DFT results

Compound, Space group, Case, Theory, Remark, Result
zinc-blende InP, F-43m, "H in an interstitial position next to N replacing P, charge 0, C3v symmetry, local vibrational mode: the 4th highest of 4", r2SCAN, may lie within the host's longitudinal optical band, deuterium isotopic shift Δν in the harmonic approximation (D substituted for the defect H) -5.8 cm-1; harmonic H/D frequency ratio with the defect's H replaced by D 1.016; harmonic wavenumber shift Δν for ¹⁵N-for-¹⁴N substitution at the defect's nitrogen atom -5.8 cm-1
clean Mo(110), -, "band of the bend of CH bonded to two C and two Mo (mixed with the C-C stretch of C bonded to three C and Mo; one mode per cell) at the reacting site after the step Pt(MeCp)Me3 → Pt(MeCp)Me2* + Me*, simulation cell of 1.1 nm²", rev-vdW-DF2, "not checked against measurements; other bonds also changed, which the equation doesn't show; the product may have lower forms", "integrated IR absorption intensity per cell, polarised along the surface normal 0.0 km/mol"
twofold-coordinated O with a dangling bond (bonded to two Hf) near the a-HfO2/monolayer-MoS2 interface, -, at a depth of 1.5 Å in amorphous HfO2 from interface 2, r2SCAN+rVV10, one site in one model; shallow levels aren't counted, q_stable at E_F = E_V(monolayer MoS2) 0.00 e; stable charge state with the Fermi level at the conduction band minimum of monolayer MoS2 -1 e
NbB2, P6/mmm, Be in an interstitial position, optB86b-vdW on r2SCAN geometries, not checked against measurements; it pushes an atom of B off its site, Be defect formation energy (reference: elemental bulk Be) 4.92 eV